{"formula": "SiO2-covered 4H-SiC(11-20)", "case": "C atom (bonded to 4 Si at 1.88 to 1.89 Å; 6.8 Å into the 4H-SiC from the interface) in a stack", "xc": "DFT-HSE06", "remark": "one small model of the interface", "IAO partial charge on C in the ground state [e]": -1.06}